First-principles data

KAg2SbS3 (P-1, No. 2) | r²SCAN, corrected for spin-orbit coupling | formation energy: -0.55 eV/atom
Li2B4O7 (I41cd, No. 110) | r²SCAN0 | elastic stiffness constant C33: 45.0 GPa | elastic stiffness constant C44: 60.1 GPa | elastic stiffness constant C66: 60.6 GPa; vs experiment: C33 55.4 GPa (tetragonal), C44 57.3 GPa (tetragonal), C66 47.5 GPa (single crystal, 298 K)